Calculated properties

According to r2SCAN, arsenic at the silicon position in tetragonal Mg2LaSi2 (magnesium lanthanum silicide) (space group I4/mmm) (dopant: As, 4.17%) has a cell length a of 4.341 Å, a unit cell dimension c of 11.49 Å, a mean distance between the dopant and the closest atom of 2.611 Å and a lattice volume change on a per-atom basis of 0.137 %.
According to SevenNet-0 (machine-learned potential), the (110) surface plane of tetragonal ScZr3Cu4 intermetallic (space group P4/mmm) (6.8-Å-thick slab) has a γ_surf of 1.3 J/m².
At the PBEsol level, Zr3PtPd2Zn3 (space group P-62m) shows a formation energy from the elements of -0.6 eV/atom.
According to HSE06, orthorhombic Cu3BiSe4 (copper bismuth selenide) (space group Pmn21) (remark: doubtful: it includes the strain energy of another functional's geometry) has a formation energy from the elements of -0.2 eV/atom.